{"compound": "V4Pt2CN(10-11) surface", "space_group": "P-3m1, No. 164", "method": "r²SCAN", "surface energy [J/m2]": 2.3}
{"compound": "Y4RhAg(111) surface", "space_group": "F-43m, No. 216", "method": "r²SCAN+rVV10", "surface energy [J/m2]": 1.2}
{"compound": "ordered Cd0.75Zn0.25S(310) surface", "space_group": "P-43m, No. 215", "method": "r²SCAN+rVV10", "remark": "perhaps lowered by a distortion", "surface energy [J/m2]": 0.8}
{"compound": "paraelectric LiNbO3(01-15) surface", "method": "r²SCAN+rVV10", "surface energy [J/m2]": 1.1}
{"compound": "Na2NbI6(01-15) surface", "space_group": "R-3, No. 148", "method": "r²SCAN+rVV10", "surface energy [J/m2]": 0.2}
{"compound": "Ca4Hf3TiO12", "space_group": "I4mm", "system": "(101) surface", "method": "r²SCAN+rVV10", "surface energy [J/m2]": 1.3}
{"compound": "La11BiGa20O48(110) surface", "space_group": "F222, No. 22", "method": "r²SCAN", "surface energy [J/m2]": 1.8}
{"compound": "MgGa2Te4(0001) surface", "space_group": "P-3m1, No. 164", "method": "r²SCAN+rVV10", "surface energy [J/m2]": 0.1}
{"compound": "Ag3SeF2(114) surface", "space_group": "Immm, No. 71", "method": "r²SCAN+rVV10", "surface energy [J/m2]": 0.6}
{"compound": "Sc(NH3)Cl3(011) surface", "space_group": "P-1, No. 2", "method": "r²SCAN", "surface energy [J/m2]": 0.1}
{"compound": "CaYIn(0001) surface", "space_group": "P63/mmc, No. 194", "method": "r²SCAN", "surface energy [J/m2]": 0.9}
{"compound": "Na2Te2O5(001) surface", "space_group": "C2/c, No. 15", "method": "r²SCAN", "surface energy [J/m2]": 0.3}
{"compound": "Sm5Ir3(101) surface", "space_group": "P4/ncc, No. 130", "method": "r²SCAN", "remark": "perhaps lowered by a distortion", "surface energy [J/m2]": 1.1}
{"compound": "ZnGa2O4 spinel(100) surface", "method": "r²SCAN+rVV10", "surface energy [J/m2]": 1.6}
{"compound": "Ba3SrSb2O9(2-10) surface", "space_group": "P-1, No. 2", "method": "r²SCAN", "surface energy [J/m2]": 1.0}
{"compound": "La3SbO3(31-2) surface", "space_group": "C2/m, No. 12", "method": "r²SCAN", "surface energy [J/m2]": 0.7}